PtPbBiO6 (space group #149), -1.2% biaxial strain in the (0001) plane by DFT-LDA => density of states within about 0.2 eV of the Fermi level 0.328 states/eV per atom
α-quartz silicon(IV) oxide by r²SCAN => formation energy -3.06 eV per atom; vs expt.: formation enthalpy -910.9 kJ/mol (low quartz (α-quartz), 298 K)
Cu2GaAlS4 (space group #121) by SCAN => computed smallest direct gap 1.259 eV
WPt2Ni (space group #139) by OFR2 => formation energy -0.25 eV per atom
ZrCu2Ga (space group #225), -1.5% uniaxial strain along [111] by SevenNet-0 (machine-learned potential) => volume 15.3 Å³ per atom
AcHgO6I (space group #149), +3% biaxial strain in the (0001) plane, other dimensions held by DD-PBE0+SOC => computed smallest direct gap 3.635 eV
MgZn5SSe5 (space group #6) by GGA-PBEsol => computed band gap 1.44 eV
Hg4S3Te (space group #115) by GGA-PBEsol (remark: without LO-TO splitting) => highest zone-center phonon 253 cm⁻¹
BaSrCa2Zn (space group #123) by GGA-PBEsol => formation energy -0.01 eV per atom
Zr4V4Al3Ga (space group Amm2) by PET-OMAD-S (machine-learned potential) (remark: without LO-TO splitting) => highest zone-center phonon 365 cm⁻¹
In4GaP3Sb2 (space group R3m), at 4 GPa by DFT-LDA => computed band gap 0.00 eV
InAu2Sb (space group #6) by HSE => density of states within about 0.2 eV of the Fermi level 0.327 states/eV per atom, mean Fermi velocity 10.80 10⁵ m/s
Cs3TaSeTe3 (space group #160) by N12 => hole mass (harmonic mean over directions) 1.198 m_e
PdGaSn (space group #216) by HSE => bulk modulus 91 GPa
GeBiSe3 (space group #162) by rVV10 => bulk modulus 29 GPa
Ti4Fe (space group #87), -0.8% biaxial strain in the (001) plane by MACE-MPA-0 (machine-learned potential) (remark: without LO-TO splitting) => highest zone-center phonon 228 cm⁻¹
Nb2ZnC (space group #194), +2% biaxial strain in the (10-10) plane, other dimensions held by HSE => computed band gap 0.00 eV
Ti2ZnSn (space group #123) by r²SCAN => lowest optical phonon at the zone centre (negative if imaginary) 149.3 cm⁻¹
Au2Cu (space group #139) by DFT-LDA => volume 14.8 Å³ per atom
CdBe2S2Se (space group Imm2), -1.6% uniaxial strain along [100] by GLLB-SC => computed band gap 2.77 eV
AgAlSTe (space group #24) by r²SCAN => volume 25.6 Å³ per atom
VNbMoP3 (space group R3), -1.6% biaxial strain in the (0001) plane by SevenNet-0 (machine-learned potential) => lowest optical phonon at the zone centre (negative if imaginary) 104.3 cm⁻¹
SrAgAl6 (space group P4/mmm) by GGA-PBEsol => computed band gap 0.00 eV
Cd3Zn2Te5 (space group #160), -1.5% uniaxial strain along [11-20] by GGA-PBEsol => volume 31.4 Å³ per atom